DFT results

## clean Si(111)-2×2 adatom surface, reaction SiH2Cl2(g) → SiH2Cl* + Cl* (dissociative adsorption; SiH2Cl goes to the Si rest atom and Cl to the Si adatom) at an adatom and the nearest rest atom (bare Si and bare Si), 1.54 nm² supercell
r²SCAN+rVV10 results
d(Si–Si) at the TS (bond formed): 2.59 Å
d(Cl–Si) at the TS (bond formed): 3.45 Å
R(Si-Cl) in the transition-state geometry, bond broken: 2.16 Å
lower bound on the imaginary vibrational wavenumber of the transition state: 54 cm-1